{"compound": "Ca2MgO3", "space_group": "Immm", "system": "at 4.5 GPa", "method": "hybrid DFT (HSE06)", "calculated E_g (direct) [eV]": 6.130}
{"compound": "CaCu3B", "space_group": "P-6m2", "method": "hybrid DFT (HSE06)", "calculated band gap [eV]": 0.00}
{"compound": "Ag3Pd", "space_group": "I4/mmm", "method": "RPA@r2SCAN", "ΔE_f [eV atom⁻¹]": -0.07}
{"compound": "CsRb2P", "space_group": "Fm-3m", "system": "cell parameters taken from CsRb2As", "method": "DFT-PBEsol", "lowest ω_opt(Γ) (< 0 if imaginary) [cm-1]": 47.37}